Simulation summary

1. Cs2HfCl4Br2 (space group C2/m): revTPSS calculated VBM–CBM gap 3.9 eV
2. Ti6Sn2O (space group Fm-3m), neutral vacant Sn site, 36-atom cell: HSE06 hybrid DFT density of states within about 0.4 eV of the Fermi energy 0.679 states/eV per atom
3. Cr5Al8 (space group R3m), Ge-on-Al substitution (next to 9 Al and 3 Cr), 1 in 16: DFT (PBEsol) density of states within about 0.4 eV of the Fermi energy 0.854 states/eV per atom, spin polarization ratio near the Fermi energy 0.14 %, total magnetic moment per cell 5.193 Bohr magnetons, largest local spin magnetic moment μ_spin 0.657 Bohr magnetons
4. PtNiAl3(11-20) surface (space group P3m1), 4.1 Å film: r2SCAN meta-GGA work function Φ 4.7 eV
5. SnGe2Se2Te (space group Cmc21), (110) surface, 17.1 Å film: HSE06 hybrid DFT surface energy per unit area 0.0 J m-2
6. NbSn2(100) surface (space group I4/mmm), 9.1 Å film: HSEsol work function Φ 4.5 eV
7. Sc6Cu5Zn (space group Cmmm), (010) surface, 6.8 Å film: r2SCAN+D3(BJ) (remark: doubtful) density of states within about 0.2 eV of the Fermi energy 0.850 states/eV per atom
8. CdHg3ZnS5 (space group Cm), neutral S vacancy (site 3 of 5), 30-atom cell, from the pure elements: DFT (PBEsol) E_form 1.4 eV
9. CrRuIrGa(110) surface (space group F-43m), 6.3 Å film: DFT (PBEsol) (remark: not the ground state) surface energy per unit area 2.5 J m-2
10. BiAsSe(110) surface (space group Pnma), 8.7 Å film: HSE06 hybrid DFT (remark: doubtful: it includes the strain energy of another functional's geometry) surface energy per unit area 0.2 J m-2
11. SrPdMnGe2(100) surface (space group I-4m2), 6.4 Å film: HSE06 hybrid DFT calculated VBM–CBM gap 0.0 eV
12. La2PtPd(11-20) surface (space group R-3m), 8.4 Å film: r2SCAN+SOC density of states within about 0.2 eV of the Fermi energy 0.669 states/eV per atom